HSE06 gives a neutral P vacancy (V_P) (site 1 of 4) in NbTa3P4 (space group Pmm2) (32-atom cell, chemical potentials of the pure elements) (remark: doubtful: it includes the strain energy of another functional's geometry) a ΔE_f of 4.74 eV.
SevenNet-l3i5 (machine-learned potential) gives a neutral Y vacancy (V_Y) (site 1 of 2) in InSc3Y2N6 (space group Pmm2) (24-atom cell, chemical potentials of the pure elements) a ΔE_f of 8.06 eV.
PET-MAD-S 1.6 (machine-learned potential) predicts that a neutral Te vacancy (V_Te) (4-fold site) in Sc4AsTe4 (space group C2/m) (27-atom cell, chemical potentials of the pure elements) has a ΔE_f of 3.45 eV.
r2SCAN gives a neutral interstitial C atom (C_i) in NiPt4Ca2Ge3 (space group P-4m2) (30-atom cell, chemical potentials of the pure elements) a ΔE_f of 2.22 eV.
MACE-MPA-0 (machine-learned potential) gives a neutral Te vacancy (V_Te) (site 2 of 2) in Pt3SeTe5 (space group P31m) (27-atom cell, chemical potentials of the pure elements) a ΔE_f of 1.61 eV.
MACE-MPA-0 (machine-learned potential) gives a neutral As vacancy in As2Te5 (space group C2/m) (35-atom cell, As-rich) (remark: doubtful: it includes the strain energy of another functional's geometry) a ΔE_f of 0.33 eV.
PBEsol gives a neutral La vacancy (V_La) (site 1 of 2) in Pd2La2PAsO2 (space group P4mm) (32-atom cell, chemical potentials of the pure elements) a ΔE_f of 6.93 eV.
HSE06 gives a neutral In-on-Ga antisite (next to 4 N) in In3Ga3N4As2 (space group Cm) (36-atom cell, from the pure elements) (remark: doubtful: it includes the strain energy of another functional's geometry) a ΔE_f of -0.16 eV.
r2SCAN+D3(BJ) predicts that a neutral Se vacancy (V_Se) (site 6 of 7) in Ga6In2Se7S (space group P3m1) (48-atom cell, chemical potentials of the pure elements) has a ΔE_f of 3.31 eV.
PET-OMAD-S (machine-learned potential) predicts that a neutral N-on-C antisite (N_C) in Zr4Mg2CN (space group P-3m1) (32-atom cell, chemical potentials of the pure elements) has a ΔE_f of -2.11 eV.
r2SCAN predicts that a neutral P vacancy (V_P) (site 4 of 5) in Al2In6P5Sb3 (space group Pm) (32-atom cell, chemical potentials of the pure elements) (remark: doubtful) has a ΔE_f of 2.24 eV.
r2SCAN predicts that a neutral As-on-Sc antisite (As_Sc) (5-fold site) in Sc10As3Se3 (space group P-62m) (32-atom cell, chemical potentials of the pure elements) has a ΔE_f of -0.25 eV.